First-principles data

Task: estimate the GGA-PBE result for SnOS (space group P4/nmm, #129).
Answer: near-Fermi-level density of states (DOS, window half-width ≈ 0.2 eV) 0.438 states/eV per atom

Task: estimate the PET-OMat-S (machine-learned potential) result for NbCoAl2 (space group I-4m2, #119).
Answer: elastic tensor component C44 38.41 GPa, isotropic Poisson ratio (VRH) 0.372, isotropic aggregate V_P 5.827 km/s, aggregate shear-wave velocity V_S 2.632 km/s and elastic Debye temperature θ_D 361.1 K

Task: estimate the GGA-PBEsol result for GaAl2P2Sb (space group Imm2, #44) (at the lattice parameters of GaAl2P2As).
Answer: polycrystalline shear modulus in the Voigt-Reuss-Hill approximation 38.61 GPa and modulus of elasticity (Hill average) 102.8 GPa

Q: What does GGA-PBE give for MgAl (space group R-3m, #166) ([1-100] axis strained uniaxially by +0.5%)?
A: The near-Fermi-level density of states (DOS, window half-width ≈ 0.2 eV) is 0.384 states/eV per atom, the mean carrier speed at the Fermi energy is 12.82 10⁵ m/s, the elastic strain energy is 0.119 meV per atom and the applied uniaxial stress (σ > 0 for tension) is 0.354 GPa.

Q: What does DFT-LDA give for Li2CdSnGe2 (space group R3m) (remark: doubtful: it includes the strain energy of another functional's geometry)?
A: The formation energy is -0.22 eV/atom.

Task: estimate the GGA-PBE result for yttrium orthoferrite (space group R-3, #148).
Answer: formation energy -2.37 eV/atom

Q: What does GGA-PBE give for TiWC (space group P3m1, #156) (ε_biax = +2% in the (10-10) plane) (remark: doubtful)?
A: The near-Fermi-level density of states (DOS, window half-width ≈ 0.2 eV) is 0.296 states/eV per atom.

Q: What does PET-OMat-S (machine-learned potential) give for Ti2NbVSi4 (space group Pmm2, #25) (remark: without LO-TO splitting)?
A: The top zone-centre optical mode is 397 cm⁻¹.

Task: estimate the HSE06@PBE result for ordered In0.5Al0.5P0.5As0.5 (space group R3m, #160) (+3% (0001) biaxial strain, out-of-plane dimension fixed).
Answer: theoretical direct gap E_g,dir 1.269 eV

Task: estimate the r²SCAN result for ordered Ga0.5In1.5O3 (space group R-3, #148).
Answer: polycrystalline shear modulus in the Voigt-Reuss-Hill approximation 70.49 GPa, modulus of elasticity (Hill average) 182.1 GPa, elastic tensor component C11 304.6 GPa, elastic tensor component C12 135.4 GPa and elastic tensor component C13 79.11 GPa

Task: estimate the rev-vdW-DF2 result for lithium zinc antimonide (space group P4/nmm, #129) (ε_biax = +1.5% in the (100) plane).
Answer: theoretical band gap E_g 0.00 eV

Q: What does DFT-LDA give for a free-standing 2D crystal of tin monosulfide?
A: The mean nearest-neighbour distance is 2.546 Å, the height difference Δz between the highest and lowest atoms is 2.848 Å, the lattice parameter along the a axis is 4.007 Å, the lattice parameter b is 4.036 Å and the average S-site bond length (5 nearest neighbors) is 2.798 Å.

Q: What does MACE-MPA-0 (machine-learned potential) give for Li2BiAsO6 (space group P4/m, #83)?
A: The bulk modulus B_0 is 117 GPa.

Task: estimate the mBJ result for ordered Sn0.5Ge0.5S2 (space group I-4, #82) (uniaxial ε_[100] = +2.4%, ε_⊥ = 0) (remark: doubtful).
Answer: direction-averaged hole mass m_h (harmonic mean) 1.892 m0

Q: What does GGA-PBEsol give for HfSnGe2O8 (space group Cmm2, #35) (+2.4% (010) biaxial strain, out-of-plane dimension fixed)?
A: The direction-averaged hole mass m_h (harmonic mean) is 1.683 m0, the elastic strain energy is 21.29 meV per atom and the half-trace of the in-plane stress tensor (compression negative) is 12.80 GPa.

Task: estimate the GGA-PBEsol result for MoRu2Al (space group Fm-3m) (at 3 GPa).
Answer: near-Fermi-level density of states (DOS, window half-width ≈ 0.2 eV) 0.880 states/eV per atom and mean carrier speed at the Fermi energy 2.563 10⁵ m/s